a single Ag adatom on Cu(111)
functional: r2SCAN+rVV10
d_min(adatom–Cu) at the saddle point of the lowest-energy hopping path: 2.48 Å
h_TS of the easiest hop (zero at the clean surface's outermost atom): 2.04 Å
Bader partial charge at the lowest-barrier hop's transition state: 0.03 e
abs(m_s) of the adatom from Hirshfeld partitioning, saddle point of the lowest-barrier hop: 0.00 Bohr magnetons